Simulation summary

Within AM05, Pb2SnTiS6 (space group Amm2) is found to have a volume of 28.3 Å3/atom. Within DFT-PBE, MoTiC2 (space group No. 166) is found to have a ρ_calc of 6.812 g/cm³, an avg. NN distance rNN of 2.166 Å, a unit-cell parameter a of 3.060 Å, a unit-cell edge length c of 15.14 Å and an average distance from the Mo site to its 6 nearest neighbors of 2.180 Å. NbMoGa10 (space group No. 148) was studied in MS2, where its electronic DOS in a window of about ±0.4 eV centered on the Fermi energy equals 0.239 states/eV per atom. ordered Ge0.5Si2.5N4 (space group No. 166) was studied in PET-OMat-S (machine-learned potential), where its formation energy per atom equals -0.80 eV atom⁻¹. A sheet of lead sulfide (PbS) (lattice parameters set to SnS values) was studied in DFT-PBEsol (remark: doubtful), where its electron affinity equals 2.60 eV. Within PBE+U, SrNi3Pb4O12 (space group No. 146) is found to have a maximum site-projected spin moment of 1.770 μ_B. Mn2Rh3Au3 (space group No. 115) was studied in MACE-MPA-0 (machine-learned potential), where its formation energy per atom equals -0.07 eV atom⁻¹. Within DFT (r2SCAN), a sheet of ordered Hf0.5Zr0.5S2 (biaxial strain ε∥ = +1.5%) is found to have an ionization energy of 6.86 eV. ScNbO4 (space group P21/c) was studied in DFT-PBE, where its ρ_calc equals 5.024 g/cm³, its avg. NN distance rNN equals 1.997 Å, its unit-cell parameter a equals 5.142 Å, its unit-cell parameter b equals 5.054 Å, its unit-cell edge length c equals 5.159 Å and its lattice angle β of the conventional cell equals 95.67 degrees. Within HSE06@PBE, CsPbIClBr (space group No. 47) (+1.5% shear, axes [010] and [100]) is found to have a theoretical Eg of 1.90 eV. Within DFT-PBE, SnSi2O6 (space group C2) (-2.4% biaxial strain in the (001) plane) is found to have a theoretical smallest direct gap of 3.470 eV. Within DFT (r2SCAN), ordered Zr0.5Ti0.5Ge (space group No. 59) (remark: doubtful: it includes the strain energy of another functional's geometry) is found to have a formation energy per atom of -0.56 eV atom⁻¹. RuCoNi2Si8 (space group No. 10) was studied in PET-OMat-S (machine-learned potential) (remark: without LO-TO splitting), where its top zone-centre optical mode equals 379 cm⁻¹. Within DFT-PBE, L10 NiFe (space group No. 123) (-2% biaxial strain parallel to (001)) is found to have a net spin moment of 1.65 μ_B/atom. In the lab, unstrained Fe0.5Ni0.5 (alloy, Fm-3m) shows a saturation moment per atom of 1.56 μB (single crystal, 300 K, disordered, volume magnetization). Within r2SCAN+D3(BJ), ordered MoS0.75Te1.25 (space group No. 6) is found to have an electronic DOS in a window of about ±0.4 eV centered on the Fermi energy of 0.295 states/eV per atom. Within DFT-PBEsol, diamond (carbon) is found to have an εs of 5.8. Measurements on it find a static permittivity of 5.7 (cubic).